formula, symmetry, functional, density of states within about 0.2 eV of the Fermi level [states/eV per atom], mean Fermi velocity [10⁵ m/s]
trigonal Si2CGe, "P3m1, trigonal", GGA-PBE, 0.249, 5.515